Computed values

With DD-PBE0, we obtain for the H₂ interstitial in amorphous In-Ga oxide with a cation ratio of In:Ga = 1:2 (mean over sites next to voids) (remark: a learned potential made the glass; not checked against measurements) an E_mig of the lowest-barrier single jump of H₂ at q = 0 of 0.91 eV.
Calculations on the product complex of the gas-phase ligand exchange Ru(Me-amd)2(CO)2 + SiH(CH3)3 → RuH(Me-amd)(CO)2 + Si(CH3)3(N(C(CH3)(NCH3))(CH3)) (singlet; Me-amd: N,N'-dimethylacetamidinate) with PW6B95-D3(BJ)//ωB97X-D3(BJ) (remark: not checked against measurements) yield a relative enthalpy ΔH at 298 K (isolated reactants taken as zero) of -60.1 kJ mol⁻¹.
With HISS, we obtain for O-deficient site (V_O) with added Cl close to the a-HfO₂/a-SiO₂ interface (d_int = 1.2 Å (in a-HfO₂, from interface #1)) (remark: one site in one model; a metastable level in HSE06; the glass itself may hold the carrier; the same calculation in HSE06 missed its lab check) a thermodynamic charge-state transition energy (0/-1) measured from the valence band top of amorphous HfO₂ of 5.40 eV.
Calculations on vacancy-mediated migration of platinum in hexagonal Zr (P6₃/mmc, No. 194) (replacing zirconium, with a zirconium-site vacancy as its partner) with DFT-r2SCAN (remark: not checked against measurements) yield a migration energy in the (001) plane of 0.97 eV, an upper bound on the migration barrier for three-dimensional diffusion of 1.01 eV, an energy of the highest solute–vacancy exchange transition state above the lowest-energy solute–vacancy pair of 0.97 eV and a solute–vacancy binding energy (positive = attractive) of 0.21 eV.